Calculated properties

## B7P2Bi3Sb2 in R3m
DFT-PBEsol results
formation energy per atom: 0.49 eV atom⁻¹